| Formula | System | Functional | Total intrinsic atomic orbital (IAO) charge on the outer waters [e] |
|---|---|---|---|
| dication [La(NH$_3$)(OH)(H$_2$O)$_7$]²⁺ in water | tricapped trigonal prismatic, singlet | ωB97M-V/SMD//B3LYP-D4 with 12 explicit outer waters | 0.30 |